First-principles data

r²SCAN run on WLaMgCaO₆ (space group #8) finished: mean La-site bond distance (CN = 6) = 2.417 Å